With r2SCAN+rVV10, we obtain for polar orthorhombic (Pca21) Hf0.5Zr0.5O2 with Ti on 6.25% of the cation sites ((111) film at +1% biaxial strain, one quasi-random Hf15Zr15Ti2O64 cell, lowest unconstrained path found for polarization reversal in 32 formula units) a volume per cation site (at the transition state) of 33.53 Å³ and a calculated band gap (at the transition state) of 3.7 eV.